We ran r²SCAN-D4//ωB97X-D3(BJ) on the gas-phase protolysis Ta((CH3)3CN)(N(CH3)2)3 + CH3CH(CH3)OH → Ta(CH3CH(CH3)O)((CH3)3CN)(N(CH3)2)2 + HN(CH3)2 (remark: the same calculation in ωB97M-V missed its lab check on activation energies) and found that its activation enthalpy at 298 K relative to the separated reactants on the singlet surface is -37.6 kJ mol⁻¹.
We ran CCSD(T)//ωB97X-D3(BJ) on the gas-phase reaction WOCl4 + HN(CH3)2 → WO(N(CH3)2)Cl3 + HCl (remark: the same calculation in ωB97M-V missed its lab check on activation energies; its basis overbinds saddles with such heavy atoms, so the barrier is probably too low) and found that its activation enthalpy at 298 K relative to the separated reactants on the singlet surface is 14.8 kJ mol⁻¹.